crystal  symmetry  system  theory  result  experimental value
hexagonal InN  -  (10$\bar{1}$0) face, film thickness 12.3 Å  HSE  computed VBM–CBM gap 0.91 eV  bulk InN (wurtzite, P63mc): band gap 0.69 eV (298 K)
FeB-type MnB  Pnma  (001) face, film thickness 8.2 Å  GGA-PBE  net magnetic moment μ 0.80 μ_B/atom  -
CoAl$_{3}$  P4/mmm  neutral V$_{\mathrm{Co}}$ center, supercell size: 32 atoms, chemical potential limit: Co-rich  DFT-LDA  formation energy E$_{f}$ 1.46 eV  -
Li$_{4}$NH  I4$_{1}$/a  (110) face, film thickness 3.4 Å  LAK  ionization energy 2.86 eV  -